Simulation summary

BaFeRhP2 (space group I-4m2)
functional: PBEsol
density of states within about 0.4 eV of the Fermi level: 0.502 states/eV per atom

Ra2MgCaSe4 (space group P2/m)
functional: WC
theoretical band gap: 1.61 eV